Computed values

Compound, Theory, Remark, Result, measured
Fm-3m CrN(100) on Fm-3m BaS(100), r2SCAN+rVV10 with HSE06 band edges, -, valence offset (film less substrate) 1.08 eV; conduction offset (film less substrate) -0.37 eV, -
tetragonal ZnSnP2 (110)/tetragonal Ga2AsP (100) [zincblende (110)] heterojunction, HSE06, not checked against measurements, valence offset (film less substrate) -0.13 eV; conduction offset (film less substrate) -0.18 eV, -
cubic LaN (100)/rhombohedral KSmS2 (10-14) heterojunction, r2SCAN+rVV10 with HSE06 band edges, 4f levels left out, valence offset (film less substrate) 0.77 eV; conduction offset (film less substrate) -1.68 eV, -
Fd-3m Ge(110) on F-43m GaP(110), r2SCAN+rVV10 with HSE06 band edges, -, valence offset (film less substrate) 1.23 eV, "the interface of Ge with GaP: valence band offset = 0.8 eV (in size, (110) face, amorphous Ge on GaP(110), photoemission)"
P4/nmm ThOTe(001) on I-42m Ag2BaGeS4(001), r2SCAN+rVV10 with HSE06 band edges, -, valence offset (film less substrate) -0.20 eV; conduction offset (film less substrate) -1.28 eV, -
half-Heusler VFeSb (110)/ferroelectric orthorhombic ZrO2 (110) heterojunction, r2SCAN+rVV10 with HSE06 band edges, -, valence offset (film less substrate) 3.38 eV; conduction offset (film less substrate) -0.68 eV, -
cubic SrS (100)/monoclinic MgWO4 (010) heterojunction, r2SCAN+rVV10 with HSE06 band edges, -, valence offset (film less substrate) 2.66 eV; conduction offset (film less substrate) 1.27 eV, -
orthorhombic CaSO4 (010)/orthorhombic BaBr2 (100) heterojunction, r2SCAN+rVV10 with HSE06 band edges, -, valence offset (film less substrate) -1.67 eV; conduction offset (film less substrate) 1.36 eV, -
orthorhombic Si2N2O (110)/monoclinic Bi2O3 (010) heterojunction, r2SCAN+rVV10 with HSE06 band edges, -, valence offset (film less substrate) -1.00 eV, -
orthorhombic InGaN2 (010) [wurtzite (10-10)]/orthorhombic Si2N2O (110) heterojunction, r2SCAN+rVV10 with HSE06 band edges, -, valence offset (film less substrate) 1.44 eV; conduction offset (film less substrate) -3.62 eV, -
Cm AlGa3N4(010) [wurtzite (11-20)] on Cmcm BaPdS2(010), r2SCAN+rVV10 with HSE06 band edges, -, valence offset (film less substrate) -1.01 eV; conduction offset (film less substrate) 1.52 eV, -
"cubic GaN (111)B/SiC (111)A (F-43m) heterojunction, lattice match 4", r2SCAN+rVV10 with dielectric-dependent hybrid r2SCAN band edges, not checked against measurements, valence offset (film less substrate) -1.45 eV; conduction offset (film less substrate) -0.55 eV, "the interface of GaN with SiC: valence band offset = 0.48 eV (in size, (0001) face, type II, capacitance-voltage); the interface of SiC with GaN: conduction band offset = 0.62 eV (in size, on 6H-SiC, type-II)"
orthorhombic YFeO3 (100)/cubic GaP (110) heterojunction, r2SCAN+rVV10 with HSE06 band edges, -, valence offset (film less substrate) -2.48 eV; conduction offset (film less substrate) -1.06 eV, -
tetragonal ZnSnAs2 (110)/α-Ge3N4 (10-10) heterojunction, r2SCAN+rVV10 with HSE06 band edges, -, valence offset (film less substrate) 1.20 eV; conduction offset (film less substrate) -1.98 eV, -
anti-Ruddlesden-Popper Ca4P2O (001)/CaFe2O4-type SrIn2O4 (001) heterojunction, r2SCAN+rVV10 with HSE06 band edges, -, valence offset (film less substrate) 2.81 eV; conduction offset (film less substrate) 1.36 eV, -
tetragonal ZnSiAs2 (110)/cubic Ge (110) heterojunction, r2SCAN+rVV10 with HSE06 band edges, not checked against measurements, valence offset (film less substrate) -0.79 eV; conduction offset (film less substrate) 0.23 eV, -
α-Mg3Sb2 (0001)/orthorhombic Sb2Se3 (100) heterojunction, r2SCAN+rVV10 with HSE06 band edges, -, valence offset (film less substrate) 0.84 eV; conduction offset (film less substrate) 0.02 eV, -
"tetragonal AlInAs2 (001) [zincblende (100)]/cubic CdS (100) heterojunction, lattice match 2", r2SCAN+rVV10 with dielectric-dependent hybrid r2SCAN band edges, not checked against measurements, valence offset (film less substrate) 1.23 eV; conduction offset (film less substrate) 0.21 eV, -
"tetragonal AgAlSe2 (101)/tetragonal MgSiAs2 (101) heterojunction, lattice match 2", r2SCAN+rVV10 with dielectric-dependent hybrid r2SCAN band edges, this method missed its lab check, valence offset (film less substrate) -0.26 eV; conduction offset (film less substrate) 0.54 eV, -
P63mc AlN(0001)A on R-3m LiRhO2(0001), r2SCAN+rVV10 with HSE06 band edges, -, valence offset (film less substrate) 1.22 eV; conduction offset (film less substrate) 3.48 eV, -
P-3m1 Ge2Sb2Te5(0001) on P3121 Se(10-10), r2SCAN+rVV10 with HSE06 band edges, -, valence offset (film less substrate) 0.57 eV; conduction offset (film less substrate) -0.67 eV, -
Pnma BaCu2S2(100) on P21 AsS2(100), r2SCAN+rVV10 with HSE06 band edges, -, valence offset (film less substrate) 0.57 eV; conduction offset (film less substrate) 0.55 eV, -
cubic GaSb (110)/orthorhombic Ta3N5 (001) heterojunction, r2SCAN+rVV10 with HSE06 band edges, -, valence offset (film less substrate) 1.20 eV; conduction offset (film less substrate) -0.42 eV, -
"cubic AlP (100)/cubic GaP (100) heterojunction, lattice match 2", HSE06, -, valence offset (film less substrate) -0.61 eV, the interface of AlP with GaP (zincblende): valence band offset = 0.55 eV (GaP's edge is the higher)